Simulation summary

Se₄₀Ge₂₄Te₂₁Sb₁₅ glass was studied in r2SCAN+rVV10 (remark: a learned potential made the glass), where its harmonic specific heat at 500 K equals 0.261 J g⁻¹ K⁻¹ and its harmonic specific heat at 600 K equals 0.262 J g⁻¹ K⁻¹.
C₆₃H₅Si₃₂ glass (2.462 g/cc) was studied in r2SCAN+rVV10 (remark: a learned potential made the glass), where its harmonic specific heat at 500 K equals 1.10 J g⁻¹ K⁻¹ and its harmonic specific heat at 600 K equals 1.19 J g⁻¹ K⁻¹.
Within r2SCAN+rVV10, amorphous Ge35Ga7Se58 (remark: a learned potential made the glass) is found to have a harmonic specific heat at 500 K of 0.321 J g⁻¹ K⁻¹ and a harmonic specific heat at 600 K of 0.323 J g⁻¹ K⁻¹.
Within r2SCAN+rVV10, HfO₂–Y₂O₃–Al₂O₃–ZrO₂ glass (62.3 mol% HfO₂, 16.9 mol% Y₂O₃, 13 mol% Al₂O₃, 7.8 mol% ZrO₂) (remark: a learned potential made the glass) is found to have a harmonic specific heat at 100 K of 0.141 J g⁻¹ K⁻¹, a harmonic specific heat at 150 K of 0.215 J g⁻¹ K⁻¹, a harmonic specific heat at 200 K of 0.273 J g⁻¹ K⁻¹, a harmonic specific heat at 250 K of 0.317 J g⁻¹ K⁻¹, a harmonic specific heat at 300 K of 0.350 J g⁻¹ K⁻¹ and a harmonic specific heat at 400 K of 0.391 J g⁻¹ K⁻¹.
Within r2SCAN+rVV10, Al₀.₇₆Ba₀.₁₂Sr₀.₁₂O₀.₈₂N₀.₃₇ glass (remark: a learned potential made the glass) is found to have a harmonic specific heat at 500 K of 0.710 J g⁻¹ K⁻¹ and a harmonic specific heat at 600 K of 0.743 J g⁻¹ K⁻¹.
Within r2SCAN+rVV10, Si₀.₇₄Mg₀.₁₈La₀.₀₈O₁.₁₄N₀.₄₂ glass (remark: a learned potential made the glass) is found to have a harmonic specific heat at 500 K of 0.850 J g⁻¹ K⁻¹ and a harmonic specific heat at 600 K of 0.902 J g⁻¹ K⁻¹.
Within r2SCAN+rVV10, Al₂O₃–SrO–TiO₂ glass (43.9 mol% Al₂O₃, 36 mol% SrO, 20.1 mol% TiO₂) (remark: a learned potential made the glass) is found to have a harmonic specific heat at 500 K of 0.769 J g⁻¹ K⁻¹ and a harmonic specific heat at 600 K of 0.803 J g⁻¹ K⁻¹.
Within r2SCAN+rVV10, amorphous Hf89La11 oxynitride with 5% N (remark: a learned potential made the glass) is found to have a harmonic specific heat at 500 K of 0.317 J g⁻¹ K⁻¹ and a harmonic specific heat at 600 K of 0.327 J g⁻¹ K⁻¹.
Within r2SCAN, amorphous Ni58Zr35Si7 (remark: a learned potential made the glass) is found to have a harmonic specific heat at 100 K of 0.226 J g⁻¹ K⁻¹, a harmonic specific heat at 150 K of 0.287 J g⁻¹ K⁻¹, a harmonic specific heat at 200 K of 0.317 J g⁻¹ K⁻¹, a harmonic specific heat at 250 K of 0.333 J g⁻¹ K⁻¹, a harmonic specific heat at 300 K of 0.343 J g⁻¹ K⁻¹ and a harmonic specific heat at 400 K of 0.353 J g⁻¹ K⁻¹.
ZrO₂–Nb₂O₅–GeO₂–TeO₂ glass (77.1 mol% ZrO₂, 11.7 mol% Nb₂O₅, 5.6 mol% GeO₂, 5.6 mol% TeO₂) was studied in r2SCAN+rVV10 (remark: a learned potential made the glass), where its harmonic specific heat at 100 K equals 0.179 J g⁻¹ K⁻¹, its harmonic specific heat at 150 K equals 0.281 J g⁻¹ K⁻¹, its harmonic specific heat at 200 K equals 0.360 J g⁻¹ K⁻¹, its harmonic specific heat at 250 K equals 0.418 J g⁻¹ K⁻¹, its harmonic specific heat at 300 K equals 0.460 J g⁻¹ K⁻¹ and its harmonic specific heat at 400 K equals 0.515 J g⁻¹ K⁻¹.
amorphous Ti73Al27 oxide was studied in r2SCAN+rVV10 (remark: a learned potential made the glass), where its harmonic specific heat at 500 K equals 0.858 J g⁻¹ K⁻¹ and its harmonic specific heat at 600 K equals 0.895 J g⁻¹ K⁻¹.
Se₃₄Te₂₉Ge₂₇Sb₁₀ glass was studied in r2SCAN+rVV10 (remark: a learned potential made the glass), where its harmonic specific heat at 500 K equals 0.257 J g⁻¹ K⁻¹ and its harmonic specific heat at 600 K equals 0.258 J g⁻¹ K⁻¹.